DFT results

With PET-OMat-S (machine-learned potential), we obtain for tetragonal LaAgAl₆ (P4/mmm, no. 123) a shear modulus (VRH average) of 24.36 GPa, a modulus of elasticity (Hill average) of 65.41 GPa, a C11 of 101.5 GPa, a C12 of 33.37 GPa, a C13 of 68.41 GPa and a C33 of 98.53 GPa.